Simulation summary

## Heusler Co2MnGa, +0.75% [110] uniaxial strain
DFT (PBE) results
mean density of states in a window of roughly ±0.2 eV centred on EF: 0.593 states/eV per atom
average vF: 1.925 10⁵ m/s
electron spin polarization in an energy window around EF: 67.18 %
maximum local spin moment: 2.748 μ_B
strain-induced change in total energy: 0.441 meV atom⁻¹
tension-positive uniaxial stress: 1.669 GPa
measured: unstrained Co2MnGa (L21, Fm-3m): ordered moment 3 μB (for Mn)

## rocksalt cadmium telluride, biaxially strained by -4.5% in the (001) plane
DFT (r2SCAN) results
mean density of states in a window of roughly ±0.2 eV centred on EF: 0.259 states/eV per atom
average vF: 6.495 10⁵ m/s
strain-induced change in total energy: 42.13 meV atom⁻¹
half-trace of the in-plane stress tensor (compression negative): -5.888 GPa

## Ag3Al (space group Pmmn)
DFT (PBEsol) results
mean density of states in a window of roughly ±0.2 eV centred on EF: 0.305 states/eV per atom

## BaLaSn2O6 (space group R32), at p = 12 GPa
DFT (PBE) results
mean density of states in a window of roughly ±0.2 eV centred on EF: 0.106 states/eV per atom